Computed values

LAK on r2SCAN geometries predicts that an In atom (bonded to 5 O at 2.10 to 2.21 Å) in amorphous InGaZnO$_4$ (a-InGaZnO$_4$) (defect-free, melt-quenched sample 5) (remark: such values missed their lab check, which had only other elements; a learned potential made the glass) has a ¹¹⁵In C_Q of 125 MHz.